- GaP, doped with 10^17.2 cm⁻³ Zn, grown at 500 °C with anion share 0.6 and 10^−2 bar of hydrogen, annealed at 500 °C: r2SCAN common logarithm of the number of holes per cubic centimeter 17.16, acceptor transition level relative to the VBM 0.0431 eV, solute supersaturation Δμ -0.666 eV